Calculated properties

Within PBEsol, Si5Se7 in C2/m, #12 is found to have a mean distance from the Si site to its first shell of neighbours of 2.529 Å.